DFT results

- Pca2_1 ZrO2 (010) slab in vacuum (6 cation layers), polar axis: c, adsorbed HCl: 2 per face, cell area: 27 Å²: HSE06 on r²SCAN+rVV10 geometries (remark: not checked against measurements) surface energy σ (mean of both faces, relative to the crystal and free HCl at 0 K) -0.19 J m-2, energy measured from the monoclinic (P21/c) bulk and a reservoir of free HCl at 0 K 8.8 meV per cation, ΔE_bulk of the parent phase relative to the m-phase (P21/c) 62.7 meV per cation, integral adsorption energy per HCl, starting from the uncovered film (negative for exothermic uptake) -1.622 eV
- t-Hf0.5Zr0.5O2 (110) slab in vacuum (P42/nmc, 6 cation layers), indexed with a = 3.6 Å, b = 3.6 Å, c = 5.2 Å, alternating Hf/Zr layers, coverage of 3 H2O per 26 Å² surface cell on each side: HSE06 on r²SCAN+rVV10 geometries (remark: the same calculation in r2SCAN+rVV10 missed its lab check) surface energy σ (mean of both faces, relative to the crystal and free H2O at 0 K) -0.39 J m-2, integral adsorption energy per H2O, starting from the uncovered film (negative for exothermic uptake) -1.198 eV
- free-standing (100) slab of antipolar orthorhombic (Pbca) HfO2 with 6 cation layers, orientation referred to a 10.0 Å × 5.2 Å × 5.0 Å cell, in-plane strain εxx = εyy = +3%, uncovered faces: one-shot HSE06 on r²SCAN+rVV10 orbitals and geometries (remark: not checked against measurements; it may have no barrier to the lower form; only metastable) surface energy σ (mean of both faces, relative to the equally strained crystal) 1.75 J m-2, relative energy (unstrained monoclinic P21/c bulk taken as zero) 646.5 meV per cation